Calculated properties

Calculations on Ba2O13Ti6 in C2/m with r2SCAN with the gap of HSE06, with independent particles yield a k (film, λ = 248 nm) of 0.42 and a 248 nm refractive index (RI) of the film of 2.78.
Calculations on C5Ta2Zr3 in C2/m with r2SCAN, intrinsic part, bands filled at 300 K yield a SHC for spin along the spin-current direction (r2SCAN) of 94 ħ/e S/cm and a r2SCAN SHC of -104 ħ/e S/cm.